Simulation summary

Calculations on Ho2ZrRu2Si3 [Cmcm] with DFT (r2SCAN) yield a bulk modulus of 132 GPa.
Calculations on Ta6Ni16Ga4Ge3(101) [I4/mmm] (no spin) with DFT (r2SCAN) yield a surface energy of 2.21 J/m².
Calculations on ordered Ga0.5Al1.5O3 [R3] with r2SCAN+rVV10 yield a shear modulus of 148 GPa and a Young's modulus of 372 GPa.
With r2SCAN+rVV10, we obtain for Th2CSe [R-3m] a bulk modulus of 121 GPa.
With DFT (r2SCAN), we obtain for Sr3BiCuTi3O12 [R3c] a volume of 12.0 Å³ per atom.
Calculations on Nb3Cu4Ag2 [I4/mmm] with DFT (r2SCAN) yield a volume of 15.0 Å³ per atom.
Calculations on ZnBe3Se4 [Pmm2] with hybrid DFT (HSE06) yield a calculated band gap of 3.35 eV.
Calculations on RaCu2TiS4 [Ama2] with hybrid DFT (HSE06) yield a calculated band gap of 2.45 eV.
Calculations on Ti4C3Bi [C2/m] with DFT (r2SCAN) yield a formation energy of -0.82 eV per atom.
Calculations on NaLuPt6Ag2B2 [Amm2] with DFT (r2SCAN) yield a formation energy of -0.51 eV per atom.
With PET-MAD, on structures that it relaxed and DFT didn't, we obtain for NiZn5As4(111) [P-42m] (remark: on the NiZn3 side of (111), next to As and Ni) an energy of H2's fragments side by side by a learned potential, which relaxed the structures of 0.70 eV.
Experiment gives TaSi2 (P6222) a density of 9.14 g/cm³ (hexagonal, theoretical density). With DFT (r2SCAN), we obtain for C40 TaSi2 a density of 9.11 g/cm³, an energy above competing phases of -104 meV/atom, a cohesive energy of 6.22 eV/atom and a states at Fermi level of 0.31 per eV per atom.
With DFT (r2SCAN), we obtain for Ta3Nb2S2 [I4/mmm] a mean surface energy of the equilibrium shape of 0.37 J/m², a share of the equilibrium shape on its main form of face of 86 %, a flatness of the equilibrium shape of 11.43, an elongation of the equilibrium shape of 1 and a sphericity of the equilibrium shape of 0.41.
Calculations on Sc6PbB10Bi [P3m1] with r2SCAN+rVV10 yield a volume of 12.8 Å³ per atom.
Calculations on La7BiO12 [R-3] with r2SCAN+rVV10 yield a shear modulus of 41 GPa and a Young's modulus of 110 GPa.
Calculations on Hf12Hg3Pb2B6Bi5 [P-6m2] with r2SCAN+rVV10 yield a net magnetic moment of 0.00 μB per atom.
Calculations on Sr8CrNb15O48 [P1] with DFT (r2SCAN) (remark: the magnetic order is undecided) yield a largest atomic moment of 0.84 μB, a magnetisation of 0.01 T and a lead of parallel spins over the best other order of 0.0 meV per magnetic atom.
Calculations on Ra2P2S6(0001) [P-3m1] with r2SCAN+rVV10 yield a semilocal ionisation energy of 5.53 eV and a semilocal electron affinity of 3.29 eV.
Calculations on NaGe3P3 [P4/m] with r2SCAN+rVV10 yield a net magnetic moment of 0.00 μB per atom.
With r2SCAN+rVV10, we obtain for RbSc13Ti6S32 [P2/m] a mean surface energy of the equilibrium shape of 0.24 J/m², a share of the equilibrium shape on its main form of face of 76 %, a flatness of the equilibrium shape of 5.77, an elongation of the equilibrium shape of 1.02, a sphericity of the equilibrium shape of 0.57 and a formation energy of a 5 nm particle of -1.846 eV per atom.
With r2SCAN, with faces that a learned potential relaxed and DFT didn't, we obtain for Sr2RuO4 [Pbam] a formation energy of a 5 nm particle, from slabs that a learned potential relaxed and DFT didn't of -2.155 eV per atom.
With r2SCAN+rVV10, we obtain for KYThTiO6 [P4/nmm] a volume of 13.9 Å³ per atom.
With DFT (r2SCAN), we obtain for the (10-12) surface of InTi3N2 [P63/mmc] a surface energy of 1.68 J/m².
Calculations on Sc2HfN3(10-12) [P-3m1] with r2SCAN+rVV10 yield a surface energy of 1.78 J/m².
Calculations on the (121) surface of Hf4ReZn3 [Pmmm] with DFT-PBEsol yield a work function of 4.39 eV.
Calculations on BaSc4Ru2Sb(010) [Cmcm] with r2SCAN+rVV10 yield a surface energy of 0.31 J/m².
Calculations on LaSCl [P2_1/c] with r2SCAN+rVV10 yield a formation energy of -2.68 eV per atom.
Calculations on ZnGeTe2 [P3m1] with r2SCAN+rVV10 yield a net magnetic moment of 0.00 μB per atom.
With the study of doping limits (r2SCAN+rVV10, against HSE06's band edges), we obtain for YAlI6 [Fdd2] a n-type doping limit below the conduction-band bottom of 0.01 eV.
With hybrid DFT (HSE06), we obtain for LiAl(CO3)2 [R-3] a calculated band gap of 6.81 eV.
Calculations on the (001) surface of Mn13Ge2 [P-1] with DFT (r2SCAN) yield a surface energy of 1.48 J/m².
With hybrid DFT (HSE06), we obtain for HfV4O12 [P2_1] a formation energy of -2.61 eV per atom.